Simulation summary

Crystal  Symmetry  System  Functional  Remark  Result
galena (PbS)  -  B dopant on a S site  HSE06  spin-orbit coupling matters here, and is left out; a charge may not be stable; this method missed its lab check  ε(3+/3-) − Ev 0.51 eV; Ec − ε(3+/3-) 0.29 eV
wurtzite BeO  -  interstitial Ag  r²SCAN with HSE06 band edges  a lower state may be missing; less sure for a partly filled d or f shell; the carriers may be the host's own; an unsure finite-size correction; a charge may not be stable; the host's gap may be too narrow  ε(3+/2+) − Ev 0.56 eV; Ec − ε(3+/2+) 9.01 eV
one Ag interstitial in porous carbon-doped oxide (SiCOH) with a methyl-to-Si ratio of 2/3  -  mean of per-cell minimum-energy sites  HSE06 on r²SCAN geometries  not checked against measurements; the glass is a bond-switching model; this method may prefer other sites; inside a band  ε(2+/+) − Ev -0.36 eV
ZnTe  F-43m  Gd on Zn's site  r²SCAN+rVV10 with HSE06 band edges + a polaron self-interaction correction  spin-orbit coupling matters here, and is left out; a charge may not be stable; this method missed its lab check; 4f levels left out  ε(+/0) − Ev 1.79 eV; donor ionization energy (+/0) 0.53 eV